Computed values

compound, system, theory, remark, result
amorphous InGaZnO4, hydroxyl's O at interstitial H (charge +1), r²SCAN with a full core hole, such values missed their lab check; a learned potential made the glass; some sites aren't minima in HSE06; some sites include a lasting rearrangement of the glass, "O K-edge XANES onset at 0.25 Mb (mean of the 6 sites with 2 In and 1 Ga nearest neighbours, broadened by 1 eV, energy scale aligned to the measured ZnO peak) 533.60 eV; O K-edge XANES onset at 0.25 Mb (mean of the 4 sites with 2 In and 1 Zn nearest neighbours, broadened by 1 eV, energy scale aligned to the measured ZnO peak) 533.49 eV; mean O K-edge absorption onset over the 3 sites bonded to 3 In (cross-section threshold 0.25 Mb, 1 eV broadening, calibrated to the measured ZnO peak) 533.43 eV; O K-edge XANES onset at 0.25 Mb (mean of the 8 sites with 1 In and 1 Ga nearest neighbours, broadened by 1 eV, energy scale aligned to the measured ZnO peak) 533.36 eV; 8-site average of the K-shell photoabsorption threshold Eth of O in a coordination environment of 1 In, 1 Ga and 1 Zn (0.25 Mb crossing, 1 eV smearing, calibrated to the experimental ZnO peak position) 533.59 eV; O K-edge XANES onset at 0.25 Mb (mean of the 4 sites with 1 In and 1 Zn nearest neighbours, broadened by 1 eV, energy scale aligned to the measured ZnO peak) 532.96 eV"
amorphous oxide with a metal composition of In:Ga:Zn = 1:3:2, O atom (of those within 4 Å) whose 1s level changes most at an O vacancy (charge 0), r²SCAN with a full core hole, such values missed their lab check; a learned potential made the glass, "O K-edge XAS onset energy averaged over 16 sites (at a cross section of 0.25 Mb, broadened by 1 eV, aligned to the experimental ZnO peak) 532.35 eV; O K-edge onset (σ = 0.25 Mb, 1 eV broadening, calibrated to expt. ZnO peak, min. of 16 sites) 531.50 eV; O K-edge XANES onset energy (maximum across 16 sites, 0.25 Mb cross-section criterion, 1 eV broadening, energy scale aligned with the measured ZnO peak) 532.98 eV; O K-edge onset std. dev. (1σ, 16 sites) 0.41 eV; O K-edge XANES onset at 0.25 Mb (mean of the 4 sites with 2 Ga and 1 Zn nearest neighbours, broadened by 1 eV, energy scale aligned to the measured ZnO peak) 532.71 eV; O K-edge XANES onset at 0.25 Mb (mean of the 3 sites with 1 Ga and 3 Zn nearest neighbours, broadened by 1 eV, energy scale aligned to the measured ZnO peak) 532.12 eV"
amorphous oxide with a metal composition of In:Ga:Zn = 5:1:6, "O atom (neighbours Ga at 1.91 Å (which has 5 O), Zn at 1.94 Å (4 O), In at 2.08 Å (5 O)), defect-free, melt-quenched sample 2, broadened by 1 eV, energy scale aligned to the experimental peak of ZnO", r²SCAN with half a core hole, such values missed their lab check; a learned potential made the glass, "leading-edge position of the O K-edge XAS at σ_abs = 0.25 Mb 531.02 eV; center of mass of the O K-edge XAS spectrum between 528 and 548 eV 538.77 eV; O K-edge XAS peak position (1st of 3 peaks) 534.3 eV; energy position of oxygen K-edge XANES peak 2 of 3 538.7 eV; E_peak (O K-edge absorption, peak 3 of 3) 545.8 eV"
amorphous In-Ga-Zn oxide (In:Ga:Zn = 10:1:1), "O atom (neighbours Ga at 1.83 Å (which has 4 O), In at 2.11 Å (5 O), In at 2.14 Å (6 O)), defect-free, quenched sample 4, 1 eV broadening, energy scale calibrated to ZnO's measured peak", r²SCAN with a full core hole, such values missed their lab check; a learned potential made the glass, "leading-edge position of the O K-edge XAS at σ_abs = 0.25 Mb 531.81 eV; center of mass of the O K-edge XAS spectrum between 528 and 548 eV 538.32 eV; O K-edge XAS peak position (1st of 3 peaks) 533.9 eV; energy position of oxygen K-edge XANES peak 2 of 3 536.9 eV; E_peak (O K-edge absorption, peak 3 of 3) 539.8 eV"